Calculated properties

O_i near the SiO₂/Si-strained Si₀.₇₅Ge₀.₂₅(001) interface, 1.9 Å into the amorphous SiO2 from interface 1, bonded to 1 Ge + 2 Si at charge +1, bonded to 2 Si at charge -2 | TASK (remark: one site in one model; shallow levels aren't counted) | stable charge across the gap of Si0.75Ge0.25 0.00 e
As_Si–H complex near the interface of HfO₂/SiO₂ on Si₀.₇₅Ge₀.₂₅(001) strained to Si, 3.1 Å into the Si0.75Ge0.25 from interface 1, the upper (001) face of Si0.75Ge0.25 against SiO2 | TASK (remark: one site in one model; shallow levels aren't counted; the passivant doesn't stay bonded at the defect) | stable charge across the gap of Si0.75Ge0.25 0.00 e